With r2SCAN+rVV10, we obtain for ZrCp(NMe2)3 adsorbed on bare monoclinic HfO2(-111) (coverage 0.76 per nm², intact) a shortest C_ads–Hf_surf bond distance of 2.81 Å, a shortest Zr_ads–O_surf bond distance of 2.20 Å, a shortest N_ads–Hf_surf bond distance of 2.29 Å, a shortest H_ads–Hf_surf bond distance of 2.31 Å, a largest change in d(Zr–N) from the free to the adsorbed molecule of 0.294 Å and a largest change in d(Zr–C) from the free to the adsorbed molecule of 0.046 Å. With rev-vdW-DF2, we obtain for C2* on Hf/N-terminated HfN(100) (remark: the program warned about an electronic state) a smallest bond length between C of the adsorbate and Hf of the surface of 2.18 Å and a C–C bond distance in the adsorbate of 1.27 Å.